Simulation summary

compound & symmetry & theory & remark & net spin moment [Bohr magnetons per atom] & lab value \\
\hline
Ag₂S & C2/c & r²SCAN+D4 & - & 0.00 & - \\
La₃RhAu₅ & P6̄2m & DFT-r2SCAN & - & 0.00 & - \\
Li₃Mn₄Fe₂Al₃ & P3̄m1 & DFT-r2SCAN & - & 0.00 & - \\
Sr₂CoRuO₆ & C2/m & DFT-r2SCAN & - & 0.00 & - \\
CsLaSiS₄ & P2₁2₁2₁ & HSEsol & - & 0.00 & - \\
Pt₃Si₂S₆ & R3̄m & r²SCAN+rVV10 & - & 0.00 & - \\
HgHfF₆ & R3̄ & DFT-r2SCAN & - & 0.00 & - \\
Co₂Pd₂Cu & P4₁2₁2 & DFT-r2SCAN & - & 0.87 & - \\
Sr2PdWO6 & P21/c & r²SCAN+rVV10 & - & 0.00 & - \\
HgCr₂O₇ & R3̄c & r²SCAN+U & - & 0.00 & - \\
LaMnOsO6 & P312 & DFT-r2SCAN & - & 0.00 & - \\
Cs₂CdO₂ & Pbcn & r²SCAN+rVV10 & - & 0.00 & - \\
YMn₃Fe₂ & P6/mmm & DFT-r2SCAN & - & 1.36 & - \\
AlB2-type MnB₂ & - & DFT-PBE & - & 0.00 & saturation moment per atom 0.0833 μB (AlB2 type, bulk magnetic measurements) \\
Sr₂GaTaO₆ & I4/m & DFT-r2SCAN & - & 0.00 & - \\
V2CN & P4/mmm & DFT-r2SCAN & - & 0.00 & - \\
NaTlSe₂ & R3̄m & HSEsol & - & 0.00 & - \\
IrTeI & F4̄3m & r²SCAN+rVV10 & - & 0.00 & - \\
Cs₂FeO₄ & P3̄m1 & r²SCAN+rVV10 & - & 0.00 & - \\
Cs₂Ti₂Sb₂O & C2/m & DFT-r2SCAN & the magnetic order is undecided & 0.29 & - \\
Gd₂IrAu₃Ga₄ & P4̄m2 & DFT-r2SCAN & - & 0.00 & - \\
Ru₂ZrIn & Fm3̄m & DFT-PBEsol & - & 0.00 & - \\
ScFeCo₂ & R3̄m & DFT-PBE & - & 1.10 & - \\
TiWP & P-62m & DFT-PBE & - & 0.00 & - \\
FeAlO2(OH)2 & Pm & r²SCAN+rVV10 & - & 0.00 & - \\
CaCrO₂ & P4/mmm & DFT-HSE06 & - & 0.00 & - \\
BaZnSiO4 & P63 & DFT-PBE & - & 0.00 & - \\
antifluorite Rh₂P & - & DFT-PBE & - & 0.00 & - \\
Cs₃Li₂In₃Br₁₂ & P4̄m2 & DFT-r2SCAN & - & 0.00 & - \\
LaCuMgS₃ & Cmcm & HSEsol & - & 0.00 & - \\
TmMn6GaGe5 & Cm & DFT-r2SCAN & 4f moments left out & 0.00 & - \\
NaBiO₂ & Pm & r²SCAN+rVV10 & - & 0.00 & - \\